First-principles data

| Crystal | Space group | Method | Remark | Lowest ω_opt(Γ) (< 0 if imaginary) [cm-1] |
|---|---|---|---|---|
| HgMnSi | F-43m | r2SCAN | not the ground state | 161.1 |